First-principles data

Compound & Symmetry & System & Functional & Remark & Result \\
\hline
(101) face of alpha-cristobalite SiO2 carrying 4.9 hydroxyls per square nanometre as single silanols & - & O atom (in C2H7HfO3; bonded to C and Hf; accepting an H bond from O; one of 2 alike) of the adsorbed product of the step O-Hf(OMe)3* + H2O → O-Hf(OH)(OMe)2* + MeOH (earlier: Hf(OMe)4 monomer binds at O-H and loses OMe as MeOH), adsorption density 0.61 nm⁻² & r2SCAN on r2SCAN+rVV10 geometries & the product may have lower forms & ground-state Bader charge of O -1.22 e; atoms-in-molecules (AIM) charge on O with the core vacancy present and its charge counted -0.70 e; increase in the adsorbate's Bader electron population with the core hole (an overestimate of the charge transfer) 0.15; spread of the O 1s initial-state shifts across like atoms (highest minus lowest) 0.06 eV \\
hydroxylated (001) surface of monoclinic HfO2 with 7.6 bridging OH groups per nm² & - & surface O atom (bonded to H and 2 Hf, and to Hf of the adsorbate; 0.1 Å above the adsorbate-free surface's top heavy atom) beside the adsorbed product of the step O-H* + HfCl4 → O-HfCl3* + HCl, adsorption density 0.95 nm⁻² & r2SCAN on r2SCAN+rVV10 geometries & the product may have lower forms & ground-state Bader charge of O -1.34 e; atoms-in-molecules (AIM) charge on O with the core vacancy present and its charge counted -1.01 e \\
bare α-Al2O3(0001) & - & surface O atom (bonded to 2 Al, and to C of the adsorbate; 0.3 Å above the adsorbate-free surface's top heavy atom) beside intact adsorbed hexafluoroacetylacetone (enol), coverage 0.73 per nm² & r2SCAN on r2SCAN+rVV10 geometries & at best metastable, as a reacted form is lower; a bond of the surface opens & ground-state Bader charge of O -1.36 e; atoms-in-molecules (AIM) charge on O with the core vacancy present and its charge counted -0.81 e \\
monoclinic ZrO2 & P21/c & Ga on Zr's site next to a vacancy of O, charge -1, on the O site with 3 Zr at 2.05 to 2.16 Å, atom: O with 1 Ga at 2.08 Å and 3 Zr at 2.20 to 2.27 Å, 2.1 Å from the defect & r2SCAN & - & ground-state Bader charge of O -1.34 e; Δq_Bader(O) relative to the pristine bulk 0.02 e \\